Calculated properties

formula	symmetry	case	functional	remark	theoretical electronic band gap [eV]	measured
IrRuRh3Pt2	Cm	-	DFT-LDA	-	0.00	-
hexagonal Al1 As3 In2	P63mc, #186	-	HLE17	-	0.45	-
(110)-oriented cubic As1 Pd1 Ru1 surface	F-43m, #216	10.1 Å film	HSEsol+SOC	-	0.00	-
tetragonal Ge1 Mn2 Si1 Y1	I4mm, #107	-	HSE06 hybrid DFT	-	0.00	-
(110)-oriented tetragonal Cd1 Pb2 Sn1 Te4 surface	P4mm, #99	9.5 Å film	DFT (PBEsol)	doubtful: the gap is so narrow that the bands may be crossed or inverted	0.11	-
AgInS2	Pmn21	(100) surface, 4.1 Å film	DFT (PBEsol)	-	1.41	bulk AgInS2 (chalcopyrite, I-42d): band gap = 1.9 eV
(11-20)-oriented trigonal Au1 Bi2 Cu3 Sn2 surface	P3m1, #156	8.6 Å film	EV93	-	0.00	-
Al2Si2O7	P21/c	(010) surface, 4.7 Å film	HSE06 hybrid DFT	-	5.70	-
K3NaCu4S4	C2/m	-	HSE06 hybrid DFT	-	1.54	-
(110)-oriented tetragonal La2 Mg1 Y1 surface	P4mm, #99	10.4 Å film	MS-B86bl	-	0.00	-
(010)-oriented orthorhombic Mg5 Rh6 Te1 surface	Cmmm, #65	6.6 Å film	r2SCAN meta-GGA	-	0.00	-
(100)-oriented tetragonal Al1 Co1 Ti1 surface	I4mm, #107	8.5 Å film	DFT (PBEsol)	-	0.00	-